First-principles data

## CaIrGa (space group Imma, no. 74), Mössbauer hyperfine parameters of 193Ir
DFT (r2SCAN) results
Ir Mössbauer shift δ (w.r.t. Ir metal): 0.15 mm/s